Computed values

Formula & System & Functional & Remark & Et − Ev (+1/-1), a-InGa3Zn2O8 [eV] \\
\hline
Zn on Al's site near the interface of amorphous Al2O3 on amorphous InGa3Zn2O8 & 2.0 Å into the amorphous Al2O3 from interface 2, at a site bonded to 4 O & HISS & one site in one model; involves a charge at which the stack's own anions bond to each other; not converged with the cell's size; the same calculation in HSE06 missed its lab check & 2.17 \\
O vacancy with added N near the amorphous HfO2/amorphous InGa3Zn2O8 interface & d_int = 1.4 Å (in a-InGa3Zn2O8, from interface #1) & TASK & one site in one model; includes a wider rearrangement of the stack; the same calculation in HSE06 missed its lab check & 1.63 \\